First-principles data

At the PBEsol on r2SCAN geometries level, Mo migration by the vacancy mechanism in IrO2 (P42/mnm) (on Ir's site, paired with a vacancy of Ir) (remark: the same calculation in r2SCAN missed its lab check; a lower path may be missing) shows a Q at fixed vacancy concentration of 3.80 eV.